[DFT-r2SCAN] lattice diffusion of Si in Al (remark: this method missed its lab check): relative energy of substitutional Si, referenced to the most stable Si state there = 0.00 eV, energy of the Si–vacancy pair on the Al lattice sites above the Si ground-state configuration there = 0.66 eV
[DFT-PBEsol] migration of silicon in the plane of the coincidence interface between Ir(111) and the Ti-terminated (111) face of TiN, coincidence-site match of 16:13 surface cells, θ = 13.9°, TiN strain 0.8%, 0.8% (remark: the same calculation in r2SCAN missed its lab check; an idealized interface): relative energy of substitutional Si, referenced to the most stable Si state there = 0.00 eV